Simulation summary

1. MgHgSe2 (space group Pmn21): r2SCAN+rVV10 shifted to the HSE06 gap n (E ∥ a, λ = 589 nm) 2.73, refractive index for 589 nm light polarised parallel to the b-axis 2.77, refractive index for 589 nm light polarised parallel to the c-axis 2.80
2. orthorhombic SrPbO3 (space group Pnma): r2SCAN shifted to the HSE06 gap n (E ∥ a, λ = 589 nm) 2.73, refractive index for 589 nm light polarised parallel to the b-axis 2.69, refractive index for 589 nm light polarised parallel to the c-axis 2.82
3. Rb2KCaBr5 (space group Immm): r2SCAN+rVV10 shifted to the HSE06 gap n (E ∥ a, λ = 589 nm) 1.66, refractive index for 589 nm light polarised parallel to the b-axis 1.65, refractive index for 589 nm light polarised parallel to the c-axis 1.66
4. C3H12Ag2Br2N6S3 (space group P2/c): r2SCAN+rVV10 shifted to the HSE06 gap refractive index at 589 nm in a direction 34° from the a axis 1.79, refractive index for 589 nm light polarised parallel to the b-axis 2.02, n(589 nm) at 38° from c 2.06
5. AgPd(SO4)2 (space group P-1): r2SCAN shifted to the HSE06 gap real part of the refractive index at 589 nm with the electric field 41° off the b axis 2.18, refractive index at 589 nm in a direction 9° from the a axis 2.32, n(589 nm) at 22° from c 2.43
6. BaSrLaBiO6 (space group P222): r2SCAN shifted to the HSE06 gap n (E ∥ a, λ = 589 nm) 2.07, refractive index for 589 nm light polarised parallel to the b-axis 2.07, refractive index for 589 nm light polarised parallel to the c-axis 2.06
7. C10H11NO2 (space group P-1): r2SCAN+rVV10 shifted to the HSE06 gap real part of the refractive index at 589 nm with the electric field 25° off the b axis 1.56, refractive index at 589 nm in a direction 33° from the a axis 1.95, n (λ = 589 nm, E nearly ⊥ ab) 2.04
8. Al2TiI6Br2 (space group C2/m): r2SCAN+U+rVV10 shifted to the HSE06 gap n(589 nm) at 18° from c 2.00, refractive index for 589 nm light polarised parallel to the b-axis 2.01, refractive index at 589 nm in a direction 12° from the a axis 2.07
9. GdAt3 (space group R-3): r2SCAN+rVV10 shifted to the HSE06 gap refractive index at 589 nm (E ⊥ c) 2.28, refractive index for 589 nm light polarised parallel to the c-axis 2.25
10. Ba2MgSnTe5 (space group Cmc21): r2SCAN+rVV10 shifted to the HSE06 gap n (E ∥ a, λ = 589 nm) 2.98, refractive index for 589 nm light polarised parallel to the b-axis 2.75, refractive index for 589 nm light polarised parallel to the c-axis 3.16
11. LiCmF4 (space group I41/a): r2SCAN shifted to the HSE06 gap refractive index at 589 nm (E ⊥ c) 1.53, refractive index for 589 nm light polarised parallel to the c-axis 1.55
12. C10H10Br2CdN2S2 (space group Fdd2): r2SCAN+rVV10 shifted to the HSE06 gap n (E ∥ a, λ = 589 nm) 2.05, refractive index for 589 nm light polarised parallel to the b-axis 2.01, refractive index for 589 nm light polarised parallel to the c-axis 1.84
13. LiBC2O4F2·2H2O (space group P21/c): r2SCAN+rVV10 shifted to the HSE06 gap n (λ = 589 nm, E nearly ⊥ ab) 1.44, refractive index for 589 nm light polarised parallel to the b-axis 1.45, refractive index at 589 nm in a direction 9° from the a axis 1.62
14. Cd(NO3)(OH)·H2O (space group Pbca): r2SCAN+rVV10 shifted to the HSE06 gap n (E ∥ a, λ = 589 nm) 1.55, refractive index for 589 nm light polarised parallel to the b-axis 1.69, refractive index for 589 nm light polarised parallel to the c-axis 1.76
15. BN2S2OF7 (space group P21/m): r2SCAN+rVV10 shifted to the HSE06 gap refractive index for 589 nm light polarised parallel to the b-axis 1.45, n(589 nm) at 13° from c 1.53, refractive index at 589 nm in a direction 32° from the a axis 1.59
16. Sr2LuSbO6 (space group R-3): r2SCAN shifted to the HSE06 gap refractive index at 589 nm (E ⊥ c) 1.92, refractive index for 589 nm light polarised parallel to the c-axis 1.90
17. C13H10CrO5S (space group P-1): r2SCAN+rVV10 shifted to the HSE06 gap n(589 nm) at 53° from c 1.87, real part of the refractive index at 589 nm with the electric field 38° off the b axis 2.03, refractive index at 589 nm in a direction 37° from the a axis 2.24
18. Rb3Ce2BiTe6 (space group C2/m): r2SCAN+rVV10 shifted to the HSE06 gap refractive index n for 589 nm light polarised normal to (001) 2.34, refractive index for 589 nm light polarised parallel to the b-axis 2.53, n (E ∥ a, λ = 589 nm) 2.53
19. MnNpO4(OH)2 (space group P-1): r2SCAN shifted to the HSE06 gap real part of the refractive index at 589 nm with the electric field 46° off the b axis 2.03, refractive index at 589 nm in a direction 22° from the a axis 2.65, n(589 nm) at 43° from c 2.97
20. TbHoCl6 (space group C2): r2SCAN+rVV10 shifted to the HSE06 gap refractive index n for 589 nm light polarised normal to (001) 1.74, n (E ∥ a, λ = 589 nm) 1.77, refractive index for 589 nm light polarised parallel to the b-axis 1.77
21. BaPbAl4O8 (space group Imm2): r2SCAN shifted to the HSE06 gap n (E ∥ a, λ = 589 nm) 1.82, refractive index for 589 nm light polarised parallel to the b-axis 1.82, refractive index for 589 nm light polarised parallel to the c-axis 1.83
22. Na5NpO4 (space group C2/m): r2SCAN shifted to the HSE06 gap refractive index at 589 nm in a direction 33° from the a axis 1.67, real part of the refractive index at 589 nm with the electric field 29° off the b axis 1.37, n(589 nm) at 26° from c 2.08
23. Ni2Mn3V(PO4)6 (space group P1): r2SCAN+U shifted to the HSE06 gap n(589 nm) at 5° from c 2.03, refractive index at 589 nm in a direction 5° from the a axis 2.06, refractive index for 589 nm light polarised perpendicular to (010) 2.27
24. RbNbV2O8 (space group Pnma): r2SCAN shifted to the HSE06 gap n (E ∥ a, λ = 589 nm) 2.12, refractive index for 589 nm light polarised parallel to the b-axis 2.11, refractive index for 589 nm light polarised parallel to the c-axis 2.13
25. C10H12ClNO (space group P-1): r2SCAN+rVV10 shifted to the HSE06 gap real part of the refractive index at 589 nm with the electric field 41° off the b axis 1.58, refractive index at 589 nm in a direction 37° from the a axis 1.82, n(589 nm) at 53° from c 1.90
26. K2HfTeSe2 (space group Cmcm): r2SCAN+rVV10 shifted to the HSE06 gap n (E ∥ a, λ = 589 nm) 2.41, refractive index for 589 nm light polarised parallel to the b-axis 2.60, refractive index for 589 nm light polarised parallel to the c-axis 2.99
27. SrAgBrCl2 (space group P21/m): r2SCAN+rVV10 shifted to the HSE06 gap refractive index at 589 nm in a direction 20° from the a axis 1.76, n(589 nm) at 20° from c 1.81, refractive index for 589 nm light polarised parallel to the b-axis 1.84
28. K3Rh2IrO6 (space group C2/m): r2SCAN shifted to the HSE06 gap refractive index n for 589 nm light polarised normal to (001) 2.12, n (E ∥ a, λ = 589 nm) 2.59, refractive index for 589 nm light polarised parallel to the b-axis 2.59
29. Sr6Bi2O11 (space group P1): r2SCAN shifted to the HSE06 gap refractive index at 589 nm in a direction 9° from the a axis 1.98, real part of the refractive index at 589 nm with the electric field 36° off the b axis 1.99, n(589 nm) at 37° from c 2.02
30. Mn2VF8 (space group I-42m): r2SCAN+U shifted to the HSE06 gap refractive index at 589 nm (E ⊥ c) 3.05, refractive index for 589 nm light polarised parallel to the c-axis 2.54
31. Fr2SeBr4Cl2 (space group I4/mmm): r2SCAN+rVV10 shifted to the HSE06 gap refractive index at 589 nm (E ⊥ c) 2.51, refractive index for 589 nm light polarised parallel to the c-axis 2.19
32. C6H10BF4N3O2 (space group P21): r2SCAN+rVV10 shifted to the HSE06 gap n(589 nm) at 26° from c 1.55, refractive index for 589 nm light polarised parallel to the b-axis 1.63, refractive index at 589 nm in a direction 28° from the a axis 1.67